crystal, space group, system, functional, result, measured
monoclinic Rb3VCO8, Cm, -, DD-RSH-CAM, computed widest gap near the Fermi level 7.350 eV; computed gap between filled and empty levels 7.350 eV, -
orthorhombic WMo2VTe8, Pmm2, "I substitutional on Te (site 3 of 4), 1 in 16", rVV10, lattice constant a 3.608 Å; lattice constant b 14.10 Å; lattice constant c 6.268 Å; mean distance from the doped site to its 3 nearest neighbours 2.786 Å; change in volume per atom 0.146 %, -
tetragonal AgBGeO4, I-4, -, mBJ, computed widest gap near the Fermi level 3.295 eV; computed gap between filled and empty levels 3.295 eV, -
Hf5C4N, I4/m, "(100) surface, 10.9 Å film", DFT-r2SCAN, mean distance to the nearest neighbour 2.212 Å; distance between the film's outermost nuclei 10.17 Å; shortest distance between two atoms 2.132 Å, -
monoclinic W2OF8, C2/m, "Nb substitutional on W, 1 in 6", r2SCAN+rVV10, lattice constant a 5.834 Å; lattice constant b 8.717 Å; lattice constant c 6.536 Å; mean distance from the doped site to its 6 nearest neighbours 1.960 Å; change in volume per atom -0.178 %, -
monoclinic Cu2Te, C2/m, "neutral interstitial Cu, 24-atom cell", r2SCAN+D3(BJ), density of states within about 0.4 eV of the Fermi level 0.220 states/eV per atom, -
trigonal LaZrNi2Ge2, P-3m1, "neutral Ni monovacancy, 24-atom cell", DFT-r2SCAN, density of states within about 0.4 eV of the Fermi level 0.515 states/eV per atom, -
η-Mn3N2, I4/mmm, "As substituting for Mn (5-fold site), 1 in 24", DFT-r2SCAN, density of states within about 0.4 eV of the Fermi level 0.319 states/eV per atom; spin polarisation near the Fermi level 11.12 %; net spin moment of the cell 3.943 μB; largest spin moment on one atom 3.643 μB, -
A15 V3Sn, Pm-3n, -, optPBE-vdW, density of states within about 0.4 eV of the Fermi level 1.424 states/eV per atom, -
monoclinic La6In2Au10Ag3Ga9, P2, far pair, DFT-r2SCAN, density of states within about 0.4 eV of the Fermi level 0.498 states/eV per atom; interaction energy of the pair (negative for attraction) 0.191 eV, -
BaVS2O8, R-3, "neutral O vacancy (3-fold site), 36-atom cell", r2SCAN+D3(BJ), net spin moment of the cell 9 μB; largest spin moment on one atom 2.419 μB, -
Ga2AlInTeSeS2, Cm, -, rev-vdW-DF2, mean distance from Se to its 3 nearest neighbours 2.487 Å; mean distance from Te to its 3 nearest neighbours 2.644 Å, -
monoclinic GaAl5N5P, Cm, "neutral Al monovacancy (site 2 of 5), 36-atom cell", PBEsol+D3, net spin moment of the cell 1 μB; largest spin moment on one atom 0.260 μB, -
cubic La2O3, Ia-3, -, SevenNet-0 (machine-learned potential), energy of formation -3.51 eV per atom, "La2O3 (P-3m1): formation enthalpy -1794.1 kJ/mol, or -3.7189 eV/atom (298 K)"
MgV6P4, P-6m2, "Se substituting for P (6-fold site), 1 in 12", DFT-PBEsol, density of states within about 0.4 eV of the Fermi level 0.823 states/eV per atom, -
trigonal La2H2Cl3I, P3m1, "F substitutional on Cl (site 2 of 3), 1 in 12", DFT (LDA), computed widest gap near the Fermi level 3.484 eV; computed gap between filled and empty levels 3.484 eV, -